DFT results

Task: estimate the DFT (r2SCAN) result for Ni.
Answer: density of electronic states g(E) within roughly 0.2 eV on either side of the Fermi level 1.222 states/eV per atom, average electron speed at the Fermi level 3.561 10⁵ m/s, DOS spin polarization near E_F -77.09 %, G_VRH 109.2 GPa, Hill-averaged Young's modulus 280.8 GPa and single-crystal elastic constant C11 310.3 GPa
Measurements on Ni (Fm-3m) find a shear modulus of 73 GPa (approximate, depends on sample preparation), a Young's modulus of 210 GPa (fcc) and a C11 of 246.5 GPa (cubic, single crystal, 298 K).

Q: What does SCAN give for AgCo intermetallic (space group P-6m2, no. 187)?
A: The net magnetic moment μ is 0.88 Bohr magnetons per atom.

Q: What does PBE+D3(BJ) give for Pt₂SSe₃ (space group C2/m, no. 12)?
A: The volume per atom is 19.3 Å3/atom.

Task: estimate the PET-OMAD-S (machine-learned potential) result for ZrAg₅Sn₂ intermetallic (space group Pmm2, no. 25) (-2% biaxial strain in the (100) plane) (remark: doubtful: it relaxed to a cell whose proportions differ from the given one's by over 8%).
Answer: ΔE vs. the undeformed cell 6.568 meV per atom and avg. in-plane stress (+ = tension) -2.946 GPa